First-principles data

PET-OMat-S+D3(BJ) (machine-learned potential) run on PNF2 in Cmc21, Ge dopant on a N site (Ge_N), site fraction 1/8 finished: substitutional energy = 3.60 eV
HSE06 run on Al4Ni2PtIr in I4mm, (1 0 0) facet, 10.1 Å thick film finished: density of states N(E) averaged over approximately E_F ± 0.2 eV = 0.275 states/eV per atom